Ca2Al2Te5 (space group P-3m1), +1.6% biaxial strain in (0001), no Poisson relaxation | HSE06+D3 | calculated minimum direct energy gap 0.949 eV | strain energy 4.342 meV/atom | average of the two in-plane principal stresses (tension taken as positive) 1.192 GPa
RbAuCl4 (space group P21/c), with the lattice vectors of KAuCl4 | optB88-vdW | CBM effective mass 0.77 mₑ
AgNiI4 (space group C2) | PBEsol | cell length a 8.526 Å | b 10.98 Å | lattice constant c 6.014 Å | theoretical density 5.549 g/cc | average nearest-neighbor distance 2.511 Å | angle between the a and c axes of the conventional cell 134.2 °
Cu3AuSn6 (space group R-3m), -2% [0001] uniaxial strain | PBEsol | calculated Eg 0.0 eV
ordered Zr0.8Ti0.2O (space group C2/m) | r2SCAN | V/N 13 Å³ per atom
Cs3SO4H (space group P-43m), +1% uniaxial strain along [111] | PBEsol | hole effective mass mh* harmonically averaged over directions 0.505 mₑ | strain energy 0.133 meV/atom | longitudinal stress in uniaxial tension (+) or compression (−) 0.278 GPa
Hf5Co (space group Cmmm) | MACE-MPA-0 (machine-learned potential) | formation energy per atom 0.0 eV/atom
BeGa2Te4 (space group I-4), +2% biaxial strain parallel to (001) | PBEsol+D3(BJ) (remark: doubtful) | CBM effective mass 0.24 mₑ
In2Al6AsPSb6 (space group Cm), -3% biaxial strain in the (001) plane | PET-OMat-S (machine-learned potential) | V/N 28 Å³ per atom
MgCdS2 (space group P3m1), +2% biaxial strain in the (10-10) plane | PBEsol | V/N 24 Å³ per atom
InGaMgO4 (space group R3m) | PBEsol | V/N 12 Å³ per atom
CsAuHgSe2 (space group Cmme) | DD-RSH-CAM | calculated Eg 2.4 eV
Sr2LaNbO6 (space group C2/m) | sX-LDA | calculated Eg 4.5 eV
Sr2Ca2Sb2Te (space group I4/mmm) | r2SCAN | hole effective mass mh* harmonically averaged over directions 0.326 mₑ
Lu2Si2Se7 (space group C2/m) | vdW-DF-C09 (remark: doubtful: it includes the strain energy of another functional's geometry) | formation energy per atom -0.8 eV/atom
α-Si3N4 | PBEsol | CBM effective mass 0.69 mₑ [measured: Si3N4 (amorphous): electron mass 0.5 m_e (film, approximate value)]